Simulation summary

HfCo2Si2 (I4/mmm), (116) surface, no spin
functional: r²SCAN
work function: 4.4 eV

rhombohedral GeS3Sc4(01-18) (R-3m, No. 166)
functional: r²SCAN
work function: 3.3 eV

orthorhombic Al4Si2Th(131) (Cmmm, No. 65)
functional: r²SCAN
work function: 4.0 eV

tetragonal SiVZr(001) (P4/nmm, No. 129)
functional: r²SCAN
work function: 2.8 eV

tetragonal InPPd5(102) (P4/mmm, No. 123)
functional: r²SCAN
work function: 4.4 eV

orthorhombic LaNiSi2(001) (Cmcm, No. 63), spin-unpolarized
functional: PBEsol
work function: 3.8 eV

hexagonal NSiTi2(10-10) (P63/mmc, No. 194)
functional: r²SCAN
work function: 3.6 eV

B2 CoHf(110)
functional: r²SCAN
work function: 4.1 eV